Calculated properties

We ran PBE+U on monoclinic Sr2MgMn2F10 (C2/m, No. 12) and found that its formation energy is -3.6 eV per atom.
When trigonal BVCSn (P3m1, No. 156) is calculated with revPBE (remark: doubtful: it includes the strain energy of another functional's geometry), the formation energy is 0.3 eV per atom.
When tetragonal CsMgBi (P4/nmm, No. 129) is calculated with PBEsol+SOC, the formation energy is -0.5 eV per atom.
We ran PET-OMAD-S (machine-learned potential) on trigonal TaWN (P3m1, No. 156) and found that its formation energy is -0.5 eV per atom.
When Zr2SSe3 (P-3m1) (P-3m1 order with 25% unlike pairs) is calculated with vdW-DF-cx (remark: doubtful: it includes the strain energy of another functional's geometry), the formation energy is -1.4 eV per atom.
We ran PBE+D3(BJ) on HfPtS4 (P2/m) and found that its formation energy is -1.0 eV per atom.
When Gd5Zn2Sn (I4/mcm) is calculated with PBE+U, the formation energy is -0.4 eV per atom.
We ran DFT-PBEsol on rhombohedral Li2TaSbO6 (R-3, No. 148) and found that its formation energy is -2.2 eV per atom.
When orthorhombic Fe2Ni5 (Immm, No. 71) is calculated with MACE-MPA-0 (machine-learned potential), the formation energy is 0.0 eV per atom.
When hexagonal InGaSeTe (P-6m2, No. 187) is calculated with PBE+D3, the formation energy is -0.5 eV per atom.
We ran PET-OMat-S (machine-learned potential) on T1-pentamolybdenum trisilicide and found that its formation energy is -0.4 eV per atom. As measured, it has a formation enthalpy of -310.2 kJ/mol (298 K).
We ran DFT-PBE on rhombohedral ordered PbS0.5Se0.5 (R-3m, No. 166) and found that its formation energy is -0.6 eV per atom.
We ran DFT (LDA) on hexagonal ordered Mo0.5W0.5S2 (P-6m2, No. 187) (remark: doubtful: it includes the strain energy of another functional's geometry) and found that its formation energy is -1.1 eV per atom.
When B2 RuNb (Pm-3m, No. 221) is calculated with DFT-PBE, the formation energy is -0.2 eV per atom.
We ran DFT-PBE on hexagonal WSSe (P-6m2, No. 187) (remark: doubtful: it includes the strain energy of another functional's geometry) and found that its formation energy is -0.7 eV per atom.
We ran DFT-PBEsol on tetragonal Mn2NiSi (I-4m2, No. 119) (remark: doubtful) and found that its formation energy is -0.4 eV per atom.